Zn6SSeTe4 (space group Cm) was studied in HISS+SOC, where its computed smallest direct gap equals 2.200 eV.
Within r2SCAN, KSnAs (space group P63mc) is found to have a computed smallest direct gap of 0.689 eV.